First-principles data

* monoclinic VPb₂Br₆ (C2/m): LDA+U direction-averaged hole mass m_h (harmonic mean) 1.435 m₀, highest spin moment of any atom 2.686 μ_B
* rhombohedral CaMgPH (R3̄m): GGA-PBEsol direction-averaged hole mass m_h (harmonic mean) 0.358 m₀, polycrystalline shear modulus in the Voigt-Reuss-Hill approximation 38.93 GPa, polycrystalline Young's modulus (Hill) 93.80 GPa, C11 112.7 GPa, C12 36.19 GPa
* rhombohedral YZnNS (R3̄m): rVV10 direction-averaged hole mass m_h (harmonic mean) 1.440 m₀, polycrystalline shear modulus in the Voigt-Reuss-Hill approximation 12.01 GPa, polycrystalline Young's modulus (Hill) 33.29 GPa, C11 98.62 GPa, C12 58.45 GPa
* monoclinic Rb₂CaThTe₄ (P2/m): optB88-vdW direction-averaged hole mass m_h (harmonic mean) 0.550 m₀
* tetragonal CdZn₂SSe₂ (I4̄m2): r²SCAN direction-averaged hole mass m_h (harmonic mean) 0.308 m₀
* Ca4AsSe2Cl (I4/mmm): r²SCAN (remark: doubtful) direction-averaged hole mass m_h (harmonic mean) 0.615 m₀
* rhombohedral B₄PAs₂Sb (R3m): GFN1-xTB (tight binding) direction-averaged hole mass m_h (harmonic mean) 0.215 m₀, polycrystalline shear modulus in the Voigt-Reuss-Hill approximation 114.1 GPa, polycrystalline Young's modulus (Hill) 272.8 GPa, C11 316.5 GPa, C12 70.20 GPa
* Fr2NbSeICl4 (I4mm): r²SCAN direction-averaged hole mass m_h (harmonic mean) 1.136 m₀, highest Γ-point phonon frequency of the simulation cell 345.8 cm^-1, mixing enthalpy with respect to I4mm Fr₂NbSeCl₅ and I4mm Fr₂NbSeI₅ -1.562 meV/atom
* monoclinic TaNb₂S₆H₃ (Cm): r2SCAN+D3(BJ)+SOC direction-averaged hole mass m_h (harmonic mean) 0.883 m₀
* rhombohedral AuGeP (R3m): BEEF-vdW direction-averaged hole mass m_h (harmonic mean) 0.211 m₀, polycrystalline shear modulus in the Voigt-Reuss-Hill approximation 31.94 GPa, polycrystalline Young's modulus (Hill) 82.09 GPa, C11 99.06 GPa, C12 21.33 GPa
* orthorhombic SrYCuSe₃ (Cmcm): optPBE-vdW direction-averaged hole mass m_h (harmonic mean) 0.468 m₀
* YMoN3 (Ama2): r²SCAN direction-averaged hole mass m_h (harmonic mean) 0.832 m₀
* rhombohedral Sc₂CF₂ (R3̄m): r2SCAN+D3(BJ) (remark: doubtful) direction-averaged hole mass m_h (harmonic mean) 1.078 m₀
* rhombohedral PbCd₅Te₆ (R3): r²SCAN direction-averaged hole mass m_h (harmonic mean) 0.748 m₀
* orthorhombic InGaBP₃ (Imm2): r²SCAN direction-averaged hole mass m_h (harmonic mean) 0.233 m₀
* orthorhombic ordered Sc₀.₈In₀.₂N (Immm): r2SCAN+D3(BJ) direction-averaged hole mass m_h (harmonic mean) 0.490 m₀
* orthorhombic Rb₂CuBi (Cmcm): TASK (remark: doubtful) direction-averaged hole mass m_h (harmonic mean) 2.419 m₀
* monoclinic SrLaYF₈ (C2): GGA-PBEsol (remark: doubtful) direction-averaged hole mass m_h (harmonic mean) 2.321 m₀
* Mg2PbS3 (P-3m1): WC direction-averaged hole mass m_h (harmonic mean) 0.391 m₀
* tetragonal BeCu₂Br₄ (I4̄2m): GGA-PBEsol direction-averaged hole mass m_h (harmonic mean) 1.039 m₀, polycrystalline shear modulus in the Voigt-Reuss-Hill approximation 13.49 GPa, polycrystalline Young's modulus (Hill) 35.12 GPa, C11 40.06 GPa, C12 18.82 GPa
* LiNbOsGe (F-43m): r²SCAN direction-averaged hole mass m_h (harmonic mean) 0.461 m₀
* rhombohedral Ca₂LaTaO₆ (R3̄): r2SCAN-L direction-averaged hole mass m_h (harmonic mean) 3.021 m₀
* monoclinic Sr₂PbSnO₆ (P2₁/c): rev-vdW-DF2 direction-averaged hole mass m_h (harmonic mean) 2.123 m₀
* Sr2ScO3Cl (P4/nmm): r2SCAN+D3(BJ)-ATM direction-averaged hole mass m_h (harmonic mean) 1.706 m₀